Computed values

GaB4P4Sb (I-4), Si_P, 1 out of 16
functional: HSE06
calculated width of the largest electronic gap close to EF: 1.466 eV
calculated energy gap between occupied and unoccupied states: 0.000 eV

Mg3BN3 (P4/mmm)
functional: r2SCAN+rVV10
calculated width of the largest electronic gap close to EF: 0.608 eV
calculated energy gap between occupied and unoccupied states: 0.608 eV

Ag2MnSnS4 (I-42m)
functional: PBE0-1/3
calculated width of the largest electronic gap close to EF: 2.613 eV
calculated energy gap between occupied and unoccupied states: 2.613 eV
max. atomic spin moment ms: 4.500 μ_B
experiment: Ag2MnSnS4 (monoclinic): band gap = 2.0 eV

AgSe2O5 (P-1), Cd substituting for Ag, 1 in 4
functional: LDA
calculated width of the largest electronic gap close to EF: 1.218 eV
calculated energy gap between occupied and unoccupied states: 0.000 eV